Calculated properties

According to LC-ωPBE-D3(BJ)/SMD//B3LYP-D4, the GeH2(OH)-TeGeH3 + Br2 reaction in water (Ge–Te bond oxidation, cluster model of GeTe) (3 further explicit waters, etchant at 1 mol/L, multistep oxidation) (remark: this method missed its lab check) has a Gibbs energy of activation at 25 °C taken as the largest increase from the reactants or any preceding minimum of 24.0 kJ mol⁻¹ and a log10 k (Eyring, per bond, k in s⁻¹, 25 °C, 1 M etchant) of 8.6.

According to r²SCAN molecular dynamics, a recoiling O atom in InGaZnO4 (layered, Ga/Zn-ordered structure, axes b < a < c, bonded to 1 Ga and 3 In, 182-atom cell at 0 K, kicked along [-0.05 1 0.05], 39° from pointing at a bonded neighbour, on a line that passes 0.5 Å from the O atom 3.3 Å ahead, one trajectory after a recoil of 15.7 eV) has a number of gallium vacancies remaining of 0.00, a number of indium vacancies remaining of 0.00, a number of oxygen vacancies remaining of 1, a number of zinc vacancies remaining of 0.00, a total number of atoms left in interstitial, off-lattice or antisite positions of 2 and a number of same-species replacements of 0.00.

According to PBEsol on r²SCAN geometries, a recoiling S atom in WS2 (2H polytype, bonded to 3 W, 168-atom cell at 0 K, at r2SCAN+rVV10's lattice, kicked about 3° off [11-20], 47° from pointing at a bonded neighbour, on a line that passes 0.2 Å from the S atom 3.2 Å ahead, one trajectory after a recoil of 24.8 eV) (remark: not checked against measurements) has a maximum potential energy along the trajectory relative to the perfect crystal of 18.89 eV.

According to G0W0@ωB97X-D3(BJ)//ωB97X-D3(BJ), gaseous RuI(CO)4 (name: tetracarbonyliodoruthenium) (remark: not checked against measurements) has a negative of the energy of occupied level 13 relative to vacuum, counted from the highest, degenerate levels grouped of 16.9 eV, a negative of the energy of occupied level 14 relative to vacuum, counted from the highest, degenerate levels grouped of 17.2 eV, a negative of the energy of occupied level 15 relative to vacuum, counted from the highest, degenerate levels grouped of 19.6 eV, a negative of the energy of occupied level 16 relative to vacuum, counted from the highest, degenerate levels grouped of 19.8 eV, a negative of the energy of occupied level 17 relative to vacuum, counted from the highest, degenerate levels grouped of 20.3 eV and a negative of the energy of occupied level 18 relative to vacuum, counted from the highest, degenerate levels grouped of 35.7 eV.

According to HISS, Si_Hf near the o-phase Hf0.5Zr0.5O2(100)/amorphous SiO2 heterointerface (0.1 Å into the amorphous SiO2 from interface 1, at a site bonded to 6 O) (remark: one site in one model; includes a wider rearrangement of the stack; not converged with the cell's size; the same calculation in HSE06 missed its lab check) has an ε(0/-2) − E_VBM (orthorhombic Hf0.5Zr0.5O2) of 5.87 eV.

According to DFT-HSE06, the Mg_Sn defect in rutile SnO2 (P4_2/mnm) (net spin 3 μB at charge +1 and 2 μB at charge 0) (remark: the same atoms are lower as another defect; the spin is unsure; such energies were too low in their lab check) has a vertical emission energy for radiative capture of an electron by the defect in charge state +1 of 1.38 eV and a vertical optical ionization energy, hole to the valence band, initial charge state +1 of 1.48 eV.

At the rev-vdW-DF2//r²SCAN+rVV10 level, acetylacetone (enol) adsorbed on bare 4H-SiC(11-20) (coverage 0.93 per nm², intact) (remark: the same calculation in r2SCAN+rVV10 missed its lab check; at best metastable, as a reacted form is lower in r2SCAN+rVV10) shows an adsorption energy, negative when adsorption is favourable of -3.64 eV.

According to r²SCAN ΔSCF on r²SCAN+rVV10 geometries, a surface Ru atom (bonded to 4 H and 9 Ru, and to Si of the adsorbate; 0.3 Å above the adsorbate-free surface's top heavy atom; one of 2 alike) beside intact adsorbed SiH3(NMe2) on H_fcc/Ru(0001) at θ_H = 1 (coverage 0.99 per nm²) (remark: its lab check passed, but had no case like this) has a Ru 3d5/2 binding energy (referenced to the Fermi level, calibrated to one measured line) of 279.98 eV, a Ru 3d5/2 core-level shift with respect to the substrate line of -0.01 eV, an initial-state component of the Ru 3d5/2 binding energy shift with respect to the substrate line of -0.15 eV and a core-hole screening contribution to the Ru 3d5/2 BE shift relative to the substrate signal of 0.14 eV.

At the RPBE//rev-vdW-DF2 level, TaI5/Al3Ta(110) (Al termination, CH3CH(CH2)CH3 precoverage 3.6 nm⁻²) (1.4 nm² cell) (remark: a rough estimate, and no saddle) shows a penetration barrier through the adlayer, relative to the gas-phase molecule of 5.34 eV.

According to PBEsol ΔSCF on r²SCAN+rVV10 geometries, a Cl atom (bonded to Al, and to Hf of the surface; accepting an H bond from O) of intact adsorbed AlMeCl2 on OH-terminated m-HfO2(-111) (terminal OH: 2.3 nm⁻², bridging OH: 2.3 nm⁻²) (coverage 0.76 per nm²) (remark: not checked against measurements; a bond of the surface opens) has a core-level Cl 2p3/2 binding-energy shift (relative to Cl bonded to Al in gaseous AlMeCl2) of -1.73 eV.

According to DFT-r2SCAN, an O atom (bonded to 1 Ga and 2 Zn; 1.68 Å from the defect) at an O vacancy (charge +2; the missing O was bonded to 2 Ga and 1 Zn; nearest metals Zn at 1.5 Å, Ga at 2.1 Å, Ga at 2.9 Å, Zn at 3.1 Å and Ga at 3.3 Å) in amorphous Ga-Zn-O with Ga:Zn = 1:1 (remark: not checked against measurements; a learned potential made the glass; includes a lasting rearrangement of the glass; without the cell's charged background, about 0.2 eV higher per unit of positive charge; with the core hole its sign may differ) has an initial-state O 1s binding energy relative to the average for oxygen in the defect-free film of -0.13 eV and an initial-state contribution to the O 1s binding energy shift, referenced to the same atom with no defect present of 0.52 eV.

According to r²SCAN-D4/SMD//B3LYP-D4, neutral Si–O bond hydrolysis in Si(OH)2F–OSiH3 (SiO2 cluster model) in water (4 further explicit waters, in pure water, an alternative to the lowest path found, associative path) (remark: this method missed its lab check) has a Gibbs energy of activation at 25 °C taken as the largest increase from the reactants or any preceding minimum of 54.1 kJ mol⁻¹.

At the r²SCAN+rVV10 level, Pca2₁ HfO2 with 6.25% Gd on cation sites, compensated by vacancies on 1.56% of O sites (clamped to the polar phase's (001) plane at +1% biaxial strain, in its own lowest orientation, one quasi-random Hf30Gd2O63 cell) shows a cell volume normalised by the number of cation sites of 33.82 Å^3 and an in-plane film stress, averaged over the two in-plane directions (tensile > 0) of 2.3 GPa.

At the r²SCAN+rVV10 level, the band of the umbrella of CH3 bonded to two Mo and Pt (mixed with the umbrella of CH3 bonded to Pt; 2 modes per cell) at the reacting site after the step Pt(MeCp)Me3 → Pt(MeCp)Me2* + Me* on clean Mo(110) (1.1 nm² cell) (remark: not checked against measurements; other bonds also changed, which the equation doesn't show; the product may have lower forms) shows an IR intensity per cell with the field normal to the surface of 3.4 km/mol.

According to rev-vdW-DF2, SiCl3F adsorbed on Si/Ti-terminated Ti5Si3(0001) (remark: the program warned about an electronic state) has a minimum bond length from adsorbed-species silicon to surface titanium of 2.73 Å, a minimum bond length from adsorbed-species chlorine to surface titanium of 2.39 Å, a d(F–Si) in the adsorbate of 1.62 Å and a d_max(Si-Cl) within the adsorbate of 2.40 Å.

At the harmonic transition-state theory on RPBE//rev-vdW-DF2 level, the reaction Co(tmeda)Cl2* → Co(CH3N(CH2)CH2CH2N(CH3)CH3)Cl2* + H* on Co/Si-terminated CoSi(100) precovered with 3.8 I per nm² (1.56 nm² cell, tmeda: tetramethylethylenediamine) (remark: the search may have missed a lower arrangement of the layer; any barrier to entering the layer is left out; may be too fast, as any rise to the separated fragments isn't counted) shows a log₁₀ of the reaction probability per gas-surface collision at 300 °C, without blocking by the layer of -27.3.